Formula, Symmetry, System, Method, Remark, Calculated band-gap energy [eV]
Br1 Cl1 H4 Hg2 N2, No. 25, ε_biax = +1.2% in the (001) plane, HSE06, -, 3.45
Y4Rh2Co2BC, I4/mmm, -0.5% uniaxial strain along [001], HSE06, -, 0.00
CsCl-type LaIn, -, -, HSEsol, -, 0.00
C14H4S12, No. 2, uniaxial [010] strain of +3%, LDA, "doubtful: the cells may differ in a second way, such as a distortion that only some of them made, so their differences needn't come from the stated change", 0.97
Ge3 O8 Zn2, No. 12, -, OFR2, -, 2.15
Hg2 Mg2 S5 Sn1, No. 160, pressure: 8 GPa, WC, -, 0.00
In2 S2 Te1, No. 160, uniaxial [0001] strain of -2.25%, LDA, -, 0.00
CdGa4Se7, C2/c, -, HSE06, -, 1.01